Calculations on Bi2SbSe3 (#164) with DFT (PBEsol) yield a volume per atom of 26.4 Å³ per atom. With SevenNet-l3i5 (machine-learned potential), we obtain for hexagonal Laves phase Fe2Ti (+1.2% uniaxial strain parallel to [0001]) an elastic strain energy of 0.718 meV/atom and a uniaxial stress (tension positive) of 1.554 GPa.